[r2SCAN] (110)-oriented W2Cr5 surface [C2/m, no. 12], 8.0 Å thick (remark: doubtful): surface energy = 3.7 J/m2